DFT results

Formula	Space group	System	Method	Remark	Result
ordered In0.5Al0.5N	P3m1	zinc on the indium site (site 2 of 3), 16.7% Zn-doped	GGA-PBEsol	-	a-axis length 3.289 angstrom; cell length c 16.08 angstrom; average of the 4 shortest interatomic distances from the doping site 2.011 angstrom; volume change per atom -2.756 %
C54 TiSi2	-	(100)-oriented surface, thickness t = 3.6 Å	GGA-PBEsol	-	density of states within about 0.2 eV of the Fermi energy 0.650 states/eV per atom
ordered Hf0.5Ti0.5Si	Pmc21	(010)-oriented surface, thickness t = 15.4 Å	r²SCAN	doubtful: it includes the strain energy of another functional's geometry	surface energy γ 2.52 J/m²
BaWO4	C2/c	Cl substituting for O, 1 in 16	GGA-PBEsol	doubtful: it relaxed to a cell whose proportions differ from the given one's by over 8%	substitutional energy 3.17 eV